{"formula": "Pd3Bi", "sg": "Pmma", "case": "(100) surface, 21.1 Å film", "xc": "AM05", "workfunction [eV]": 4.45}
{"formula": "ordered InP0.2As0.8", "sg": "I4/mmm, No. 139", "case": "(100)-oriented surface, 6.0 Å film", "xc": "r2SCAN+SOC", "workfunction [eV]": 4.70}